Computed values

Within DFT (PBEsol), a neutral vacancy on the tellurium sublattice (site 3 of 3) in Cu2GeTe3 [Fdd2, orthorhombic] (24 atoms/cell) is found to have a D(E) averaged from about 0.4 eV below to about 0.4 eV above E_F of 0.359 states/eV per atom.
Ti7VSi8 [Pmmm] was studied in r2SCAN meta-GGA, where its D(E) averaged from about 0.4 eV below to about 0.4 eV above E_F equals 0.577 states/eV per atom.
A sheet of NbWS3Se was studied in r2SCAN+SOC, where its D(E) averaged from about 0.4 eV below to about 0.4 eV above E_F equals 0.405 states/eV per atom.
Within WC, Sc4CSeS2 [Cmmm, orthorhombic] is found to have a D(E) averaged from about 0.4 eV below to about 0.4 eV above E_F of 0.340 states/eV per atom.
A nickel substitutional on platinum in a sheet of PdPtTe3S (substitution level 1/4) was studied in r2SCAN+rVV10, where its D(E) averaged from about 0.4 eV below to about 0.4 eV above E_F equals 0.411 states/eV per atom.
Within AM05, a hafnium substitutional on tungsten (site 1 of 2) in Mo3W2Ta2P7 [P3m1, trigonal] (substitution level 1/8) is found to have a D(E) averaged from about 0.4 eV below to about 0.4 eV above E_F of 0.351 states/eV per atom.
Within r2SCAN+rVV10, a zinc substitutional on platinum (site 1 of 5) in AuPt12Sb3 [P4/mmm, tetragonal] (substitution level 1/24) is found to have a D(E) averaged from about 0.4 eV below to about 0.4 eV above E_F of 0.469 states/eV per atom.
Within HISS, Pt7Ni [Fm-3m] (remark: doubtful: the cells may be in different spin or electronic states, so their differences needn't come from the stated change) is found to have a D(E) averaged from about 0.4 eV below to about 0.4 eV above E_F of 0.677 states/eV per atom, a spin polarization near the Fermi level of -59.55 % and a highest spin moment of any atom of 1.299 μB.
Within r2SCAN+D3(BJ)-ATM, neutral lanthanum on the silver site in AgPd2La3 [R-3c, rhombohedral] (24 atoms/cell) is found to have a D(E) averaged from about 0.4 eV below to about 0.4 eV above E_F of 0.903 states/eV per atom.
WY3O7 [C2221, orthorhombic] was studied in MS-B86bl, where its D(E) averaged from about 0.4 eV below to about 0.4 eV above E_F equals 0.241 states/eV per atom.
Within mBEEF, PdSe [R3m, rhombohedral] is found to have a D(E) averaged from about 0.4 eV below to about 0.4 eV above E_F of 0.458 states/eV per atom.
Within HSE06 hybrid DFT, a neutral interstitial hydrogen atom in SnAl2Sr3O9 [P-3m1, trigonal] (45 atoms/cell) is found to have a D(E) averaged from about 0.4 eV below to about 0.4 eV above E_F of 0.373 states/eV per atom.